Computed values

crystal, symmetry, system, functional, remark, result
Fe₃Co₂Ni (112̄0) surface, P3m1, 3.7 Å film, DFT (PBEsol), not the ground state, average nearest-neighbour interatomic distance 2.327 Å; vertical distance between the film's topmost and bottommost nuclei 2.538 Å; shortest interatomic distance 2.216 Å
Pr₂O₂S (praseodymium oxysulphide), P3̄m1, "(112̄0) surface, 3.9 Å film", DFT (PBEsol), -, average nearest-neighbour interatomic distance 2.277 Å; vertical distance between the film's topmost and bottommost nuclei 2.056 Å; shortest interatomic distance 2.143 Å
NiWO₄ (nickel tungsten oxide), P2/c, "(010) surface, 16.9 Å film", HSE06 hybrid DFT, not the ground state, average nearest-neighbour interatomic distance 1.845 Å; vertical distance between the film's topmost and bottommost nuclei 16.26 Å; shortest interatomic distance 1.748 Å
Zr2Ta2Rh, I4/mmm, "(110) surface, 9.4 Å film", r2SCAN meta-GGA, -, average nearest-neighbour interatomic distance 2.717 Å; vertical distance between the film's topmost and bottommost nuclei 7.086 Å; shortest interatomic distance 2.677 Å
VZnGa₂ (100) surface, I4̄m2, 3.6 Å film, DFT (PBEsol), -, average nearest-neighbour interatomic distance 2.555 Å; vertical distance between the film's topmost and bottommost nuclei 2.259 Å; shortest interatomic distance 2.484 Å
Ca₂Hf₃O₈ (100) surface, C2/m, 15.7 Å film, r2SCAN meta-GGA, -, average nearest-neighbour interatomic distance 2.088 Å; vertical distance between the film's topmost and bottommost nuclei 14.39 Å; shortest interatomic distance 2.023 Å
Y₂ScAu (010) surface, Imm2, 10.2 Å film, r2SCAN meta-GGA, -, average nearest-neighbour interatomic distance 2.909 Å; vertical distance between the film's topmost and bottommost nuclei 8.185 Å; shortest interatomic distance 2.756 Å
Au₅Cu₂ (001) surface, C2/c, 3.6 Å film, r2SCAN meta-GGA, -, average nearest-neighbour interatomic distance 2.592 Å; vertical distance between the film's topmost and bottommost nuclei 2.845 Å; shortest interatomic distance 2.504 Å
MgYHgTl (110) surface, F4̄3m, 12.7 Å film, DFT (PBEsol), -, average nearest-neighbour interatomic distance 3.074 Å; vertical distance between the film's topmost and bottommost nuclei 10.79 Å; shortest interatomic distance 2.996 Å
K₄ZnSb₂ (112̄0) surface, R3̄m, 14.8 Å film, HSE06 hybrid DFT, -, average nearest-neighbour interatomic distance 3.067 Å; vertical distance between the film's topmost and bottommost nuclei 12.04 Å; shortest interatomic distance 2.489 Å
WRh (110) surface, P4/mmm, 7.7 Å film, r2SCAN meta-GGA, -, average nearest-neighbour interatomic distance 2.636 Å; vertical distance between the film's topmost and bottommost nuclei 5.684 Å; shortest interatomic distance 2.611 Å
TaNiCu (112̄0) surface, P6̄m2, 10.3 Å film, r2SCAN meta-GGA, -, average nearest-neighbour interatomic distance 2.476 Å; vertical distance between the film's topmost and bottommost nuclei 8.562 Å; shortest interatomic distance 2.369 Å
InGa₃AlP₅ (100) surface, Imm2, 5.9 Å film, DFT (PBEsol), -, average nearest-neighbour interatomic distance 2.369 Å; vertical distance between the film's topmost and bottommost nuclei 4.501 Å; shortest interatomic distance 2.331 Å
TiCoAl₄ (010) surface, Amm2, 5.9 Å film, r2SCAN meta-GGA, -, average nearest-neighbour interatomic distance 2.522 Å; vertical distance between the film's topmost and bottommost nuclei 4.354 Å; shortest interatomic distance 2.361 Å
SrMgSn (100) surface, Pnma, 16.2 Å film, r2SCAN meta-GGA, -, average nearest-neighbour interatomic distance 3.054 Å; vertical distance between the film's topmost and bottommost nuclei 15.59 Å; shortest interatomic distance 2.770 Å
RhCu4Al5, -, "(110) film, about 9 Å thick ({310} on the underlying cubic axes), with Ni for the outermost Cu", DFT (PBEsol), -, average nearest-neighbour interatomic distance 2.477 Å; distance between the outermost atomic planes 8.255 Å; nearest-neighbor distance between a substituted site and the rest of the film 2.356 Å
TiIrAl₂ (100) surface, I4̄m2, 7.8 Å film, r2SCAN meta-GGA, -, average nearest-neighbour interatomic distance 2.565 Å; vertical distance between the film's topmost and bottommost nuclei 6.021 Å; shortest interatomic distance 2.500 Å
NdCoSi3, I4mm, "(100) surface, 6.1 Å film", DFT (PBEsol), -, average nearest-neighbour interatomic distance 2.382 Å; vertical distance between the film's topmost and bottommost nuclei 4.154 Å; shortest interatomic distance 2.185 Å
Nb₅Ir₄Pd (110) surface, P4/mmm, 8.0 Å film, r2SCAN meta-GGA, -, average nearest-neighbour interatomic distance 2.665 Å; vertical distance between the film's topmost and bottommost nuclei 6.261 Å; shortest interatomic distance 2.518 Å
Hf3C2O, C2/m, "(100) surface, 14.6 Å film", r2SCAN meta-GGA, -, average nearest-neighbour interatomic distance 2.217 Å; vertical distance between the film's topmost and bottommost nuclei 12.86 Å; shortest interatomic distance 2.133 Å
Co₂NiAl (100) surface, I4̄m2, 9.1 Å film, DFT (PBEsol), -, average nearest-neighbour interatomic distance 2.402 Å; vertical distance between the film's topmost and bottommost nuclei 7.392 Å; shortest interatomic distance 2.358 Å
La₂RhAs₂ (112̄0) surface, P6₃/mmc, 4.2 Å film, r2SCAN meta-GGA, -, average nearest-neighbour interatomic distance 2.677 Å; vertical distance between the film's topmost and bottommost nuclei 2.749 Å; shortest interatomic distance 2.433 Å
YScSe₂ (112̄0) surface, R3m, 3.8 Å film, r2SCAN meta-GGA, -, average nearest-neighbour interatomic distance 2.633 Å; vertical distance between the film's topmost and bottommost nuclei 2.458 Å; shortest interatomic distance 2.586 Å
ordered Ga₀.₂Al₀.₈Sb (100) surface, I4̄m2, 8.7 Å film, HSE06 hybrid DFT, -, average nearest-neighbour interatomic distance 2.654 Å; vertical distance between the film's topmost and bottommost nuclei 7.131 Å; shortest interatomic distance 2.634 Å
NaCuBrI (112̄0) surface, P3m1, 8.7 Å film, HSE06 hybrid DFT, -, average nearest-neighbour interatomic distance 2.569 Å; vertical distance between the film's topmost and bottommost nuclei 7.248 Å; shortest interatomic distance 2.394 Å
ScHfIr2, P4/mmm, "(110) surface, 6.6 Å film", r2SCAN meta-GGA, -, average nearest-neighbour interatomic distance 2.747 Å; vertical distance between the film's topmost and bottommost nuclei 4.672 Å; shortest interatomic distance 2.668 Å
TiPt (001) surface, Pnma, 8.2 Å film, DFT (PBEsol), -, average nearest-neighbour interatomic distance 2.562 Å; vertical distance between the film's topmost and bottommost nuclei 6.510 Å; shortest interatomic distance 2.501 Å
NbCrTe5, P21/m, "(010) surface, 9.3 Å film", DFT (PBEsol), -, average nearest-neighbour interatomic distance 2.676 Å; vertical distance between the film's topmost and bottommost nuclei 8.091 Å; shortest interatomic distance 2.554 Å
RuIrPd (112̄0) surface, P3m1, 5.4 Å film, r2SCAN meta-GGA, -, average nearest-neighbour interatomic distance 2.569 Å; vertical distance between the film's topmost and bottommost nuclei 4.200 Å; shortest interatomic distance 2.507 Å
NbRu₂Al (110) surface, P4/mmm, 4.4 Å film, r2SCAN meta-GGA, -, average nearest-neighbour interatomic distance 2.565 Å; vertical distance between the film's topmost and bottommost nuclei 2.274 Å; shortest interatomic distance 2.562 Å
MgAu₆Zn₅ (001) surface, Immm, 13.1 Å film, r2SCAN meta-GGA, -, average nearest-neighbour interatomic distance 2.704 Å; vertical distance between the film's topmost and bottommost nuclei 11.16 Å; shortest interatomic distance 2.678 Å
PdPtGe, P3m1, "(11-20) surface, 8.1 Å film", r2SCAN meta-GGA, -, average nearest-neighbour interatomic distance 2.454 Å; vertical distance between the film's topmost and bottommost nuclei 6.104 Å; shortest interatomic distance 2.419 Å